DFT results

Task: estimate the r²SCAN result for C3 Co1 N3 Sr3 [P63/m, hexagonal].
Answer: phononic thermal conductivity κ_ph parallel to the crystallographic a axis at 300 K from the BTE at the r2SCAN level 1.81 W/m·K, lattice thermal conductivity along the b axis at 300 K (BTE, r2SCAN) 1.81 W/m·K, κ_L along c at 300 K (r2SCAN-BTE) 3.26 W/m·K, Λ_50 at 300 K (phonon BTE, r2SCAN) 25.3 nm, isotope-pure κ_ph at T = 300 K, averaged over directions (BTE, r2SCAN) 2.30 W/m·K and Γ_4ph/Γ_total of heat-carrying phonons at 300 K (r2SCAN, BTE) 28.0 %

Task: estimate the r²SCAN result for a (1 0 -1) slab of Co2 N1 Zr6 [C2/m, monoclinic].
Answer: vacuum work function 3.69 eV

Task: estimate the HSE06 result for Al1 Ga1 Sb2 [P-4m2, tetragonal].
Answer: minimum vertical separation between the two lowest conduction bands near the CBM (HSE06, up to 5 eV) 0.52 eV

Q: What does r2SCAN+rVV10 give for Mg3 Se4 Zn1 [P-43m, cubic]?
A: The calculated Kane energy at the minimum direct band gap is 11.16 eV.